DFT results

LDA predicts that a two-dimensional crystal of WSeTe (+2.4% in-plane biaxial strain) (remark: without LO-TO splitting) has a highest phonon wavenumber at q = 0 (without LO–TO splitting) of 281 1/cm.

GFN1-xTB (tight binding) gives Ga$_{4}$As$_{3}$P (space group P$\bar{4}$3m) (cell parameters taken from In$_{4}$As$_{3}$P) (remark: without LO-TO splitting) a highest phonon wavenumber at q = 0 (without LO–TO splitting) of 219 1/cm.

rVV10 predicts that Ge$_{4}$SSe$_{3}$ (space group Pm) (remark: without LO-TO splitting) has a highest phonon wavenumber at q = 0 (without LO–TO splitting) of 270 1/cm.

LDA gives TiZrS$_{4}$ (space group P3m1) (remark: without LO-TO splitting) a highest phonon wavenumber at q = 0 (without LO–TO splitting) of 372 1/cm.